DFT results

With HSE06 on r2SCAN geometries, we obtain for a Zn atom (neighbours O at 1.86, 1.94 and 2.24 Å; H at 1.69 Å; nearest metal Ga at 2.77 Å; 1.69 Å from the defect) at an O vacancy holding one H (charge 0; as H on metal; the missing O was bonded to 1 In and 3 Zn; nearest metals Zn at 1.7 Å, In at 1.9 Å, Zn at 2.1 Å, Zn at 2.6 Å and Zn at 3.5 Å) in amorphous In-Ga-Zn-O (In:Ga:Zn = 1:1:2) (remark: not checked against measurements; a learned potential made the glass; it may ionize in a larger cell; the isotropic part lacks core polarization; this form is never the stable one in HSE06) an isotropic ⁶⁷Zn hyperfine coupling constant of -16.8 MHz, a principal ⁶⁷Zn HFCC (smallest in magnitude) of -11.1 MHz, an intermediate-magnitude principal value of the ⁶⁷Zn hyperfine tensor of -17.4 MHz and a largest-magnitude principal component of the zinc-67 hyperfine interaction of -21.9 MHz.